Crystal; Space group; Case; Method; Remark; E_f(strained) − E_f(unstrained) for q = -2 at EF = E_VBM, hydrostatic ΔV/V0 = -1.5% [meV]; E_f(strained) − E_f(unstrained) for q = -2 at EF = E_VBM, hydrostatic ΔV/V0 = +1.5% [meV]; Change in defect formation energy at -2% biaxial strain in the (001) plane for charge state -2, with the Fermi level at the VBM [meV]; Change in defect formation energy at +2% biaxial strain in the (001) plane for charge state -2, with the Fermi level at the VBM [meV]; Strain-induced shift in formation energy for charge state q = -2 with EF at the valence band maximum, uniaxial stress along [100], ε = -1% [meV]; Strain-induced shift in formation energy for charge state q = -2 with EF at the valence band maximum, uniaxial stress along [100], ε = +1% [meV]
monoclinic ZrO2; P21/c; Ge on Zr's site next to Mg on Zr's site, in its lowest form at each charge; HSE06 hybrid DFT; not checked against measurements; -27; 45; -199; 123; 62; -56